According to rev-vdW-DF2, Cs2AgPbCl6 (space group Fm-3m) has a density of states within about 0.4 eV of the Fermi level of 0.154 states/eV per atom. According to r2SCAN, the point defect Cd_Au in Pt3Au2 (space group #164) (site fraction 1/14) has a density of states within about 0.4 eV of the Fermi level of 0.846 states/eV per atom. According to HSE06, the point defect Cu_Co (next to 12 Co) in IrCo7 (space group #225) (site fraction 1/28) has a density of states within about 0.4 eV of the Fermi level of 0.244 states/eV per atom, a spin polarisation near the Fermi level of -38.30 %, a net spin moment of the cell of 58.05 μB and a largest spin moment on one atom of 2.112 μB. According to r2SCAN, Zr3PdNi3As4 (space group #6) has a density of states within about 0.4 eV of the Fermi level of 0.342 states/eV per atom.